Computed values

| Crystal | Case | Method | Remark | Energy to move that O into the electrode [eV] |
|---|---|---|---|---|
| short-circuited HfN(111)/Hf₀.₅Zr₀.₅O₂(001)/HfN(111) capacitor with a polar Pca2_1 film and Hf-terminated electrodes | 8 cation planes thick, ordered alloy, rock-salt HfN strained to fit the film, abrupt single-domain model, polarization counted from cubic fluorite, polarized from bottom to top, with one O moved from the film's outermost layer into the electrode at the bottom interface, one per 79 Å², neutral cell | RPBE on r²SCAN+rVV10 geometries | the same calculation in r2SCAN+rVV10 missed its lab check; the electrode is strained by up to 5.3%; the film became distorted at an interface | 6.81 |
| a shorted capacitor of polar (Pca21) Hf0.5Zr0.5O2 (001) between Ta(110) electrodes | 8 cation planes thick, ordered alloy, bcc Ta strained to fit the film, abrupt single-domain model, polarization counted from cubic fluorite, polarized from bottom to top, with one O moved from the film's outermost layer into the electrode at the bottom interface, one per 79 Å², neutral cell | PBEsol on r²SCAN+rVV10 geometries | the same calculation in r2SCAN+rVV10 missed its lab check | 0.89 |